Computed values

Calculations on WSn3S4Te4 (space group P-6m2) (on the lattice of WMo3S4Te4) with HSE06+D3(BJ) yield a DOS within ~0.4 eV of E_F of 0.342 states/eV per atom.
With vdW-DF-cx, we obtain for tetragonal AuRu5 (space group P4/mmm) a V/N of 14 Å3/atom.